At the MACE-MPA-0 (machine-learned potential) level, neutral antisite Sn on the Pt sublattice in SnPtS4 (Imma) (24 atoms per supercell, pure elements as reference) shows a defect formation enthalpy ΔH_f of -0.19 eV.